{"compound": "2H-SiGe", "measured": "Si0.5Ge0.5 (alloy, amorphous): optical gap 1.43 eV (film, hydrogenated a-Si,Ge:H, about 50 at.% Ge, magnetron sputtered, Tauc plot)", "method": "PBEsol", "computed widest gap near the Fermi level [eV]": 0.346, "computed gap between filled and empty levels [eV]": 0.346}
{"compound": "Zr2SiGeO8", "space_group": "C2", "method": "PBE0@PBE", "computed widest gap near the Fermi level [eV]": 6.974, "computed gap between filled and empty levels [eV]": 6.974}
{"compound": "BaSrTiSnO6", "space_group": "I-4", "system": "Ni at the Ti position (NiTi), 1 in 4", "method": "PBEsol", "computed widest gap near the Fermi level [eV]": 2.029, "computed gap between filled and empty levels [eV]": 0.817}
{"compound": "Cd4HgS5", "space_group": "Cm", "system": "neutral Hg on the Cd site (HgCd) (site 4 of 4), 30-atom cell", "method": "r2SCANh", "computed widest gap near the Fermi level [eV]": 1.369, "computed gap between filled and empty levels [eV]": 1.369}